Computed values

Y<sub>8</sub>C<sub>2</sub>BiP<sub>3</sub> in Amm2, #38 / HSE06 / density of states within about 0.4 eV of the Fermi level 0.588 states/eV per atom